Crystal  System  Theory  Remark  Lowest of the three vibrational frequencies of S (host atoms fixed) [cm^-1]  Middle of the three vibrational frequencies of S (host atoms fixed) [cm^-1]  Highest of the three S normal-mode frequencies in a rigid host [cm^-1]
atomic S on the stepped Rh(211) surface  1.4 S atoms/nm², most stable site  rev-vdW-DF2  -  182  218  275
subsurface S_i at the Si-terminated hexagonal MoSi2(10-11) surface  1.4 S atoms/nm², most stable site 2.15 to 4.3 Å deep  rev-vdW-DF2  metastable, as a structure with a displaced host atom lies over 1 eV lower  216  447  510